Relaxed structures from a DFT study of interstitial Mn at the 90° Shockley partial in Si (Fd-3m)

They can include metastable forms and reference structures, such as a clean host or a free molecule. Learned potentials proposed many of the starting structures, and made any amorphous part.

The defect in the dipole's cell (MnSi576, net moment 3 μB), relaxed in r2SCAN:
577
Lattice="18.8602 -18.9094 0.0129 21.0645 18.9094 -0.0214 0 0 15.3992" pbc="T T T"
Si 21.823 -15.345 0.012
Si 21.735 -12.987 0.011
Si 23.921 -12.154 0.014
Si 10.539 -9.884 0.008
Si 17.248 -9.861 0.009
Si 23.904 -9.81 0.016
Si 19.477 -9.065 0.013
Si 19.518 -6.703 0.019
Si 26.146 -6.681 0.019
Si 8.262 -5.884 0.006
Si 15.07 -5.908 0.008
Si 21.747 -5.906 0.021
Si 28.362 -5.915 0.041
Si 15.172 -3.539 0.01
Si 21.854 -3.549 0.029
Si 3.686 -2.754 0.01
Si 17.447 -2.765 0.016
Si 24.084 -2.747 0.034
Si 17.739 -0.414 0.025
Si 24.298 -0.392 0.047
Si 1.09 0.397 0.008
Si 19.976 0.393 0.016
Si 33.921 2.624 -0.002
Si 20.248 2.743 0.021
Si 26.917 2.748 0.04
Si 7.336 2.793 0
Si 13.739 2.891 0.024
Si 22.492 3.548 0.026
Si 15.95 3.597 0.017
Si 16.013 5.931 0.016
Si 22.607 5.906 0.015
Si 29.307 5.862 0.04
Si 31.572 6.615 -0.001
Si 18.225 6.699 0.011
Si 24.847 6.691 0.021
Si 18.253 9.043 0.007
Si 11.643 9.064 -0.002
Si 24.886 9.055 0.006
Si 13.855 9.808 0.031
Si 20.457 9.845 0
Si 27.122 9.838 0.013
Si 20.43 12.2 -0.011
Si 27.104 12.211 -0.004
Si 16.037 12.909 -0.015
Si 22.636 12.995 -0.012
Si 28.442 -3.566 0.073
Si 3.354 -0.396 0.069
Si 7.631 0.43 0.066
Si 26.526 0.41 0.057
Si 29.217 3.483 0.082
Si 13.841 12.136 0.064
Si 30.656 -2.819 0.153
Si 13.349 0.608 0.271
Si 31.183 -0.559 0.648
Si 11.134 0.615 1.26
Si 33.344 -0.654 1.719
Si 11.726 -3.429 1.806
Si 37.656 0.38 1.831
Si 10.573 2.867 1.763
Si 16.285 -16.169 1.903
Si 18.494 -15.357 1.919
Si 18.406 -13 1.927
Si 25.021 -12.955 1.924
Si 13.878 -12.276 1.925
Si 20.617 -12.204 1.932
Si 13.886 -9.88 1.923
Si 20.593 -9.847 1.935
Si 27.188 -9.813 1.916
Si 16.126 -9.075 1.937
Si 29.407 -9.094 1.936
Si 9.427 -9.048 1.938
Si 22.803 -9.042 1.941
Si 29.41 -6.774 1.949
Si 16.167 -6.697 1.944
Si 22.838 -6.692 1.945
Si 9.438 -6.641 1.925
Si 18.415 -5.916 1.946
Si 25.054 -5.905 1.942
Si 11.691 -5.831 1.867
Si 4.84 -3.53 1.939
Si 33.777 -2.934 1.933
Si 14.063 -2.707 1.915
Si 16.962 2.746 1.948
Si 4.072 2.764 1.925
Si 32.686 3.364 1.921
Si 19.186 3.538 1.95
Si 6.223 3.612 1.903
Si 12.706 3.727 1.928
Si 32.699 5.782 1.915
Si 19.294 5.892 1.938
Si 12.73 6.035 1.938
Si 14.948 6.726 1.942
Si 21.514 6.696 1.94
Si 8.339 6.773 1.867
Si 28.254 9.049 1.944
Si 21.555 9.056 1.929
Si 17.159 9.83 1.931
Si 23.777 9.852 1.93
Si 17.132 12.169 1.924
Si 23.759 12.215 1.918
Si 19.315 12.986 1.91
Si 25.982 13.014 1.921
Si 19.221 15.339 1.894
Si 21.404 16.144 1.896
Si 21.051 18.498 1.877
Si 31.604 -6.017 2.018
Si 18.521 -3.552 1.955
Si 25.148 -3.553 1.953
Si 20.77 -2.757 1.954
Si 27.363 -2.776 1.982
Si 7.064 -2.704 1.951
Si 14.532 -0.378 2.018
Si 20.992 -0.401 1.968
Si 27.574 -0.416 1.957
Si 4.485 0.418 1.987
Si 16.751 0.392 1.977
Si 23.229 0.41 1.963
Si 30.334 2.639 2.015
Si 23.573 2.755 1.961
Si 25.849 3.535 1.981
Si 25.957 5.901 1.953
Si 28.219 6.659 1.978
Si 14.958 9.051 1.95
Si 31.596 -3.692 2.082
Si 6.796 -0.337 2.101
Si 29.795 0.325 2.298
Si 11.237 -0.344 3.466
Si 34.309 0.328 3.656
Si 9.464 3.688 3.698
Si 19.631 -16.149 3.845
Si 15.057 -13.021 3.844
Si 26.089 -9.064 3.849
Si 12.775 -9.04 3.841
Si 12.796 -6.639 3.823
Si 8.318 -3.389 3.849
Si 3.661 -2.759 3.849
Si 10.666 -2.652 3.754
Si 3.326 -0.401 3.844
Si 36.598 -0.425 3.752
Si 1.086 0.402 3.803
Si 33.977 2.688 3.804
Si 13.678 2.78 3.836
Si 36.197 3.522 3.81
Si 9.446 6.013 3.77
Si 31.597 6.63 3.849
Si 20.421 12.193 3.836
Si 27.148 12.264 3.844
Si 22.624 12.991 3.837
Si 22.528 15.347 3.823
Si 18.125 16.137 3.821
Si 21.819 -15.343 3.857
Si 21.726 -12.992 3.857
Si 17.281 -12.22 3.853
Si 23.92 -12.192 3.858
Si 10.544 -9.875 3.858
Si 17.261 -9.854 3.857
Si 23.89 -9.848 3.862
Si 19.487 -9.063 3.861
Si 19.526 -6.703 3.865
Si 26.099 -6.736 3.866
Si 28.314 -6.032 3.868
Si 15.058 -5.878 3.868
Si 21.752 -5.905 3.87
Si 8.327 -5.804 3.859
Si 28.34 -3.723 3.885
Si 34.846 -3.643 3.874
Si 15.132 -3.5 3.878
Si 21.859 -3.55 3.874
Si 17.426 -2.751 3.883
Si 24.085 -2.754 3.878
Si 24.292 -0.399 3.875
Si 13.432 0.421 3.91
Si 19.969 0.394 3.925
Si 26.513 0.376 3.862
Si 20.253 2.744 3.881
Si 26.965 2.709 3.904
Si 7.291 2.897 3.855
Si 15.896 3.542 3.867
Si 22.495 3.55 3.885
Si 29.341 5.829 3.913
Si 15.99 5.892 3.865
Si 22.614 5.912 3.868
Si 18.205 6.676 3.86
Si 24.855 6.705 3.872
Si 11.639 6.773 3.859
Si 18.242 9.024 3.851
Si 11.639 9.093 3.868
Si 24.903 9.076 3.856
Si 13.86 9.807 3.878
Si 20.445 9.837 3.85
Si 27.143 9.876 3.859
Si 13.853 12.128 3.903
Si 16.037 12.93 3.859
Si 30.48 -2.871 4.013
Si 17.708 -0.4 3.952
Si 29.303 3.431 3.971
Si 7.709 0.608 4.116
Si 29.906 -0.62 4.505
Si 9.909 0.609 5.124
Si 27.723 -0.599 5.594
Si 10.439 2.855 5.631
Si 11.715 -3.439 5.74
Si 33.454 -0.439 5.658
Si 37.731 0.395 5.663
Si 8.352 6.753 5.72
Si 19.239 15.337 5.743
Si 21.127 18.51 5.719
Si 16.298 -16.161 5.76
Si 18.504 -15.358 5.775
Si 18.41 -12.999 5.781
Si 25.017 -12.94 5.798
Si 13.938 -12.211 5.772
Si 20.619 -12.206 5.786
Si 20.59 -9.851 5.789
Si 13.917 -9.835 5.765
Si 27.195 -9.822 5.77
Si 16.153 -9.052 5.781
Si 22.798 -9.055 5.788
Si 29.401 -9.06 5.803
Si 9.429 -9.048 5.785
Si 16.188 -6.684 5.783
Si 22.827 -6.708 5.796
Si 29.405 -6.737 5.815
Si 9.437 -6.647 5.782
Si 31.615 -6.011 5.834
Si 18.434 -5.908 5.792
Si 25.038 -5.934 5.794
Si 11.685 -5.837 5.762
Si 25.108 -3.598 5.806
Si 4.824 -3.54 5.768
Si 18.545 -3.55 5.796
Si 27.319 -2.885 5.798
Si 20.797 -2.752 5.805
Si 33.723 -2.806 5.759
Si 7.035 -2.706 5.763
Si 14.023 -2.701 5.827
Si 21.079 -0.403 5.828
Si 4.318 0.411 5.797
Si 23.325 0.403 5.832
Si 16.942 2.741 5.799
Si 4.07 2.775 5.771
Si 23.594 2.755 5.806
Si 19.172 3.532 5.796
Si 25.866 3.533 5.81
Si 32.856 3.504 5.765
Si 6.228 3.634 5.797
Si 12.652 3.584 5.763
Si 12.696 5.931 5.772
Si 19.288 5.889 5.786
Si 25.964 5.9 5.795
Si 32.782 5.877 5.764
Si 14.913 6.682 5.788
Si 21.509 6.693 5.787
Si 28.22 6.673 5.808
Si 14.942 9.018 5.795
Si 21.552 9.052 5.775
Si 28.254 9.058 5.784
Si 17.151 9.796 5.776
Si 23.774 9.848 5.775
Si 17.14 12.134 5.763
Si 23.753 12.21 5.761
Si 19.318 12.98 5.76
Si 25.972 13.008 5.762
Si 21.421 16.147 5.75
Si 31.597 -3.69 5.878
Si 6.528 -0.371 5.868
Si 16.581 0.399 5.872
Si 30.631 2.684 5.864
Si 14.26 -0.339 5.961
Si 31.274 0.378 6.085
Si 9.811 -0.373 7.308
Si 34.558 0.366 7.533
Si 34.842 -3.654 7.646
Si 10.413 -2.681 7.596
Si 36.76 -0.418 7.612
Si 26.847 0.338 7.646
Si 9.457 3.68 7.591
Si 9.436 6.004 7.649
Si 19.639 -16.147 7.704
Si 21.826 -15.343 7.712
Si 15.071 -13.001 7.702
Si 21.736 -12.986 7.713
Si 17.292 -12.204 7.71
Si 23.921 -12.154 7.716
Si 10.551 -9.866 7.711
Si 17.266 -9.838 7.712
Si 23.903 -9.811 7.717
Si 12.787 -9.056 7.693
Si 19.493 -9.05 7.716
Si 26.111 -9.026 7.697
Si 12.82 -6.67 7.675
Si 19.532 -6.689 7.722
Si 26.142 -6.685 7.719
Si 8.263 -5.882 7.706
Si 15.077 -5.9 7.71
Si 21.763 -5.896 7.726
Si 28.356 -5.919 7.74
Si 8.19 -3.508 7.694
Si 15.177 -3.534 7.713
Si 21.877 -3.536 7.734
Si 3.692 -2.75 7.708
Si 17.454 -2.761 7.721
Si 24.117 -2.742 7.736
Si 17.749 -0.412 7.734
Si 24.502 -0.402 7.7
Si 1.111 0.403 7.7
Si 19.993 0.391 7.73
Si 20.251 2.742 7.721
Si 27.029 2.704 7.693
Si 34.019 2.695 7.686
Si 7.332 2.795 7.699
Si 13.734 2.89 7.725
Si 29.338 3.44 7.731
Si 22.494 3.546 7.721
Si 36.225 3.542 7.681
Si 15.943 3.598 7.719
Si 29.359 5.838 7.713
Si 16.01 5.932 7.716
Si 22.607 5.905 7.712
Si 31.609 6.642 7.69
Si 11.639 6.748 7.693
Si 18.222 6.696 7.71
Si 24.847 6.691 7.712
Si 18.255 9.037 7.701
Si 11.64 9.074 7.705
Si 24.887 9.057 7.702
Si 13.857 9.805 7.718
Si 20.457 9.846 7.698
Si 27.119 9.849 7.702
Si 13.849 12.131 7.735
Si 20.434 12.2 7.685
Si 27.102 12.219 7.691
Si 16.04 12.92 7.67
Si 22.638 12.999 7.687
Si 22.552 15.356 7.676
Si 18.13 16.126 7.66
Si 28.416 -3.573 7.753
Si 30.638 -2.862 7.842
Si 3.368 -0.391 7.763
Si 7.624 0.431 7.763
Si 13.34 0.608 7.973
Si 31.211 -0.606 8.233
Si 11.127 0.616 8.96
Si 33.403 -0.637 9.273
Si 11.724 -3.428 9.507
Si 37.759 0.402 9.55
Si 10.569 2.867 9.464
Si 16.32 -16.156 9.62
Si 18.52 -15.345 9.632
Si 18.419 -12.989 9.634
Si 25.023 -12.95 9.627
Si 13.897 -12.259 9.628
Si 20.628 -12.193 9.637
Si 13.895 -9.867 9.626
Si 20.604 -9.836 9.639
Si 27.19 -9.806 9.62
Si 16.135 -9.066 9.639
Si 29.403 -9.073 9.645
Si 9.43 -9.045 9.637
Si 22.814 -9.03 9.644
Si 16.175 -6.689 9.646
Si 22.857 -6.678 9.65
Si 9.439 -6.639 9.627
Si 18.425 -5.908 9.648
Si 25.076 -5.885 9.648
Si 11.691 -5.828 9.569
Si 4.841 -3.528 9.64
Si 33.794 -2.926 9.586
Si 14.061 -2.707 9.615
Si 23.362 0.393 9.621
Si 16.96 2.749 9.646
Si 23.606 2.748 9.632
Si 4.073 2.766 9.628
Si 32.741 3.386 9.608
Si 19.185 3.54 9.646
Si 25.885 3.511 9.617
Si 6.223 3.615 9.605
Si 12.703 3.728 9.629
Si 32.724 5.798 9.61
Si 19.293 5.893 9.636
Si 25.971 5.886 9.623
Si 12.728 6.035 9.638
Si 14.946 6.729 9.641
Si 21.514 6.697 9.635
Si 28.225 6.668 9.629
Si 8.34 6.779 9.57
Si 14.957 9.055 9.645
Si 21.555 9.056 9.626
Si 28.255 9.056 9.62
Si 17.162 9.821 9.621
Si 23.777 9.852 9.625
Si 17.14 12.157 9.6
Si 23.76 12.216 9.617
Si 19.323 12.978 9.608
Si 25.982 13.016 9.619
Si 19.235 15.328 9.586
Si 21.415 16.143 9.596
Si 21.117 18.503 9.589
Si 29.41 -6.747 9.661
Si 31.624 -6.049 9.695
Si 31.637 -3.74 9.749
Si 18.536 -3.545 9.657
Si 25.186 -3.531 9.662
Si 20.792 -2.75 9.656
Si 7.064 -2.703 9.652
Si 27.412 -2.749 9.689
Si 14.527 -0.377 9.716
Si 21.076 -0.4 9.65
Si 27.765 -0.406 9.702
Si 4.485 0.42 9.691
Si 16.744 0.395 9.674
Si 30.406 2.666 9.705
Si 6.796 -0.335 9.802
Si 30.027 0.336 9.97
Si 11.233 -0.344 11.166
Si 34.359 0.293 11.257
Si 36.644 -0.428 11.414
Si 9.463 3.688 11.399
Si 15.046 -13.037 11.549
Si 12.772 -9.043 11.542
Si 12.795 -6.641 11.525
Si 34.873 -3.68 11.517
Si 10.663 -2.652 11.455
Si 1.106 0.406 11.528
Si 33.965 2.641 11.503
Si 13.678 2.779 11.534
Si 36.188 3.505 11.519
Si 9.446 6.012 11.47
Si 31.588 6.62 11.539
Si 24.862 6.695 11.549
Si 18.241 9.026 11.549
Si 24.905 9.069 11.545
Si 27.144 9.87 11.548
Si 20.422 12.189 11.537
Si 27.147 12.26 11.54
Si 16.051 12.902 11.533
Si 22.626 12.987 11.538
Si 22.529 15.343 11.526
Si 18.142 16.13 11.507
Si 19.644 -16.144 11.557
Si 21.831 -15.334 11.564
Si 21.737 -12.981 11.562
Si 17.273 -12.226 11.558
Si 23.931 -12.174 11.562
Si 10.545 -9.881 11.56
Si 17.259 -9.859 11.559
Si 23.909 -9.824 11.565
Si 19.488 -9.062 11.564
Si 26.111 -9.027 11.553
Si 19.533 -6.701 11.567
Si 26.142 -6.685 11.574
Si 15.056 -5.879 11.567
Si 21.762 -5.896 11.572
Si 28.357 -5.931 11.588
Si 8.326 -5.804 11.56
Si 28.434 -3.588 11.61
Si 15.133 -3.501 11.576
Si 21.881 -3.54 11.577
Si 8.316 -3.389 11.55
Si 3.662 -2.762 11.554
Si 17.427 -2.75 11.578
Si 24.117 -2.738 11.583
Si 3.338 -0.402 11.559
Si 17.72 -0.4 11.633
Si 24.379 -0.387 11.581
Si 13.428 0.421 11.608
Si 19.99 0.392 11.589
Si 26.63 0.406 11.581
Si 20.263 2.744 11.567
Si 26.951 2.752 11.578
Si 7.29 2.896 11.557
Si 15.896 3.546 11.566
Si 22.509 3.544 11.558
Si 29.246 3.514 11.582
Si 15.989 5.897 11.565
Si 22.619 5.907 11.555
Si 29.319 5.882 11.574
Si 18.205 6.678 11.559
Si 11.639 6.774 11.559
Si 11.64 9.095 11.567
Si 13.862 9.805 11.579
Si 20.447 9.834 11.55
Si 13.857 12.124 11.602
Si 30.641 -2.857 11.69
Si 7.706 0.607 11.819
Si 31.034 -0.55 11.944
Si 9.907 0.609 12.825
Si 33.349 -0.688 13.087
Si 10.441 2.853 13.33
Si 11.714 -3.44 13.439
Si 33.771 -2.953 13.436
Si 37.703 0.384 13.362
Si 32.705 3.337 13.437
Si 8.353 6.754 13.42
Si 19.231 15.333 13.444
Si 21.109 18.506 13.428
Si 16.289 -16.172 13.46
Si 18.498 -15.361 13.48
Si 18.407 -13.002 13.483
Si 25.02 -12.939 13.498
Si 13.875 -12.284 13.47
Si 20.619 -12.202 13.487
Si 13.882 -9.884 13.464
Si 20.596 -9.844 13.489
Si 27.195 -9.822 13.469
Si 9.424 -9.053 13.484
Si 16.126 -9.083 13.48
Si 29.398 -9.062 13.501
Si 22.807 -9.039 13.488
Si 9.435 -6.65 13.482
Si 16.172 -6.706 13.481
Si 22.846 -6.687 13.497
Si 29.405 -6.739 13.516
Si 31.616 -6.041 13.549
Si 18.421 -5.921 13.488
Si 25.063 -5.893 13.498
Si 11.683 -5.838 13.462
Si 18.536 -3.559 13.49
Si 4.824 -3.547 13.471
Si 25.162 -3.544 13.516
Si 20.788 -2.756 13.496
Si 27.39 -2.786 13.539
Si 7.033 -2.707 13.466
Si 14.022 -2.702 13.524
Si 21.059 -0.404 13.503
Si 4.322 0.411 13.51
Si 23.294 0.41 13.496
Si 16.948 2.742 13.493
Si 30.291 2.681 13.535
Si 4.076 2.775 13.476
Si 23.577 2.761 13.497
Si 19.181 3.532 13.489
Si 6.231 3.635 13.499
Si 12.654 3.582 13.461
Si 25.84 3.551 13.499
Si 32.693 5.773 13.468
Si 12.699 5.928 13.469
Si 19.291 5.89 13.484
Si 25.951 5.913 13.489
Si 14.914 6.686 13.49
Si 21.516 6.688 13.482
Si 28.206 6.681 13.502
Si 14.941 9.024 13.502
Si 21.554 9.048 13.474
Si 28.247 9.061 13.482
Si 17.151 9.799 13.477
Si 23.778 9.839 13.472
Si 17.137 12.137 13.464
Si 23.754 12.203 13.462
Si 19.317 12.977 13.461
Si 25.974 12.999 13.464
Si 21.414 16.144 13.452
Si 31.612 -3.729 13.605
Si 6.53 -0.373 13.576
Si 27.568 -0.437 13.569
Si 16.587 0.4 13.557
Si 14.264 -0.339 13.654
Si 29.772 0.335 13.678
Mn 31.972 0.837 14.198
Si 9.817 -0.373 15.009
Si 34.348 0.263 15.231
Si 10.414 -2.682 15.295
Si 36.633 -0.427 15.263
Si 9.46 3.678 15.29
Si 9.438 6.002 15.346
Si 19.635 -16.151 15.403
Si 15.031 -13.044 15.396
Si 17.262 -12.231 15.405
Si 12.775 -9.071 15.391
Si 26.112 -9.024 15.395
Si 12.814 -6.681 15.372
Si 34.843 -3.67 15.39
Si 8.191 -3.509 15.393
Si 36.159 3.492 15.36
Si 11.642 6.742 15.388
Si 22.545 15.353 15.378
Si 18.118 16.13 15.36
